Calculated properties

With DFT (r2SCAN), we obtain for N migration by the vacancy mechanism in zinc-blende AlAs (F-43m) (path: the lowest for long-range travel, on As's site, paired with a vacancy of As, charge -1) (remark: not checked against measurements) a barrier height for migration of 2.29 eV, a migration volume ΔVm = ∂Em/∂P of 0.9 Å^3, a lowest slope of migration energy vs. tensile biaxial strain in the (001) plane among hop orientations of -202 meV/%, a maximum ∂Em/∂ε_biax over orientations, (001) plane, tensile strain positive of 216 meV/%, a (∂Em/∂ε)_min over orientations, uniaxial stress along [110], tension positive of -136 meV/% and a maximum strain derivative of the migration barrier over orientations, uniaxial stress along [110] (tensile strain positive) of 125 meV/%.
With HSE06 (partly with r2SCAN force constants) + T-matrix and Boltzmann transport, we obtain for carbon in an interstitial position in beta-Ga2O3 (defects of charge +4 at 1 × 10²⁰ cm⁻³, no scattering by free electrons or holes) (remark: the same calculation in r2SCAN missed its lab check on dopants that give free carriers; the defect's scattering is probably a little low; rough, as a distortion around the defect is nearly unstable) an average phonon-defect scattering rate at 1.5 THz due to force-constant changes only of 78 ns⁻¹, an average phonon-defect scattering rate at 2 THz due to force-constant changes only of 150 ns⁻¹, an average phonon-defect scattering rate at 3 THz due to force-constant changes only of 250 ns⁻¹, an average phonon-defect scattering rate at 4 THz due to force-constant changes only of 210 ns⁻¹ and an average phonon-defect scattering rate at 6 THz due to force-constant changes only of 220 ns⁻¹.
With r2SCAN + Kubo-Greenwood on PBEsol geometries, we obtain for Ti randomly substituted for Ta in Ta (Im-3m, No. 229) (N_defects/N_sites = 6.0/100, static ions, directional average) (remark: spin-orbit coupling, which is left out, would probably raise it) a residual (zero-temperature) resistivity of 4.2 μΩ cm and a residual resistivity per unit defect concentration of 0.70 μΩ cm per % of sites.
Calculations on an intermediate of the gas-phase ligand transfer HfF4 + Al(N(CH3)2)3 → Hf(N(CH3)2)F3 + Al(N(CH3)2)2F (on the singlet surface, new bonds made with the old ones still present) with ωB97X-D3(BJ) yield an Al-F internuclear distance for the bond formed in going from reactants to products of 1.80 Å and a MBO of the Al–F bond that forms in the reaction of 0.69.
With HISS + one-dimensional multiphonon theory with HSE06 coupling, we obtain for a vacant gallium site next to germanium on the gallium site in α-GaN (net spin moment: 2 μB for charge 0, 1 μB for charge -1) (remark: from an extrapolated curve; such values missed their lab check badly, and real capture can be far faster) a direct NMP electron capture cross section, 300 K, charge state 0 of 2.4e-23 cm².
Calculations on SnSSe (Se-Sn-S from the top) on ZrSe2 in the AbC BcA stacking (stacking sequence read from the bottom up, capital letters denote anions, lattice-matched by strain) with rev-vdW-DF2 (remark: not checked against measurements; rough, as the gap is nearly or fully closed) yield a potential step ΔV (upper minus lower vacuum) of 186.0 mV, a wavenumber of the rigid-layer shear mode of 12.8 cm-1 and a layer-breathing phonon frequency with the layers treated as rigid of 30.8 cm-1.
Calculations on the reactant complex of the gas-phase ligand exchange TaHCl4 + BH3 → TaH2Cl3 + BH2Cl (singlet) with r2SCAN-D4//ωB97X-D3(BJ) (remark: not checked against measurements) yield a ΔH_298 with respect to the isolated reactants of -145.4 kJ/mol.
Calculations on near-interfacial V_O defect with one H atom added, a-Al2O3 on a-SiO2 (2.6 Å into the a-Al2O3 from interface 1) with hybrid DFT (HSE06) (remark: one site in one model; includes a wider rearrangement of the stack; an unsure charge correction; not checked against measurements) yield a H binding energy relative to interstitial H 2.1 Å into a-Al2O3, positive if bound, EF at the CBM of a-Al2O3 of -0.35 eV.
With r2SCAN+rVV10, we obtain for interstitial Pt in stibnite Sb2S3 (Pnma) a minimum Pt–S interatomic distance in charge state +4 of 2.44 Å, a minimum Pt–S interatomic distance in charge state 0 of 2.22 Å and a minimum Pt–S interatomic distance in charge state -2 of 2.40 Å.
With rev-vdW-DF2, we obtain for AlI3 adsorbed on Al/Ni-terminated NiAl(110) precovered with 3.0 (EtCp) per nm² (slab cell with a surface area of 1.64 nm²) (remark: an adsorbed state may be short-lived; it may split as it lands) a max. Al-I bond length (adsorbate) of 2.58 Å.
Calculations on an In atom (bonded to 6 O; 2.73 Å from the defect) at interstitial H (charge -1; as a hydroxyl; nearest metals In at 2.5 Å, In at 2.6 Å, In at 2.7 Å, In at 2.9 Å and In at 3.0 Å) in a-In2O3 with LAK on r2SCAN geometries (remark: such values missed their lab check, which had only other elements; a learned potential made the glass; it may ionize in a larger cell; metals trap two of the electrons, and in HSE06 such forms are almost never as stable as charge +1) yield a C_Q (e²qQ/h) of ¹¹⁵In of -159 MHz.
With hybrid DFT (HSE06), we obtain for a vacant yttrium site next to nitrogen on the oxygen site in cubic Y2O3 (Ia-3, No. 206) (charge -1, spin 1/2, on the Y site with 6 O at a mean 2.28 Å, about C1 symmetry, nucleus: N with 1 O at 1.38 Å and 2 Y at 2.41 to 2.55 Å, part of the defect and with the most spin) (remark: this charge is never the stable one) a ¹⁴N isotropic hyperfine coupling constant of 29.7 MHz, a ¹⁴N dipolar HFCC A_dip (A∥ = A_iso + 2A_dip) of 35.4 MHz, a ¹⁴N nuclear quadrupole coupling constant of -7.00 MHz, an asymmetry of the EFG tensor of 0.47, a site spin magnetisation (Voronoi-cell integration) of 0.730 electrons and a net s-electron spin within the atom's projector augmented-wave sphere of 0.019 electrons.